Calculated properties

Task: estimate the DFT (PBEsol) result for B$_{4}$Al$_{4}$P$_{6}$SbAs in Imm2.
Answer: excess enthalpy over a mechanical mixture of Amm2 B$_{2}$Al$_{2}$P$_{3}$As and Amm2 B$_{2}$Al$_{2}$P$_{3}$Sb 3.117 meV per atom